Simulation summary

At the DFT (PBEsol) level, C4 Hf1 Nb1 Ta2 (R3m, No. 160) shows a calculated energy band gap of 0.00 eV.
According to hybrid DFT (HSE06), CsO4Br (I41/amd) has an electron band mass of 0.62 m0.
At the DFT (r2SCAN) level, the (110) surface of ScRh4 (I4/m) (4.3 Å film) shows a vacuum work function of 4.47 eV.
According to DFT (r2SCAN), the (110) face of vanadium monoboride (VB) (I4₁/amd, No. 141) (4.2-Å-thick slab) has a vacuum work function of 4.72 eV.
At the optB86b-vdW level, a (001)-oriented As1 Au1 Te1 surface (C2/m, No. 12) (11.8-Å-thick slab) (remark: doubtful: it includes the strain energy of another functional's geometry) shows a specific surface energy of 0.56 J/m².
According to MACE-MPA-0 (machine-learned potential), a (110)-oriented Ir1 O4 Ru1 surface (I4₁md, No. 109) (6.7-Å-thick slab) has a specific surface energy of 1.61 J/m².
According to hybrid DFT (HSE06), the (100) surface of Sr2Cu2Zn (Immm) (8.5 Å film) has a vacuum work function of 2.57 eV.
According to hybrid DFT (HSE06), Au1 F6 Sb1 (Immm, No. 71) has a calculated energy band gap of 1.25 eV.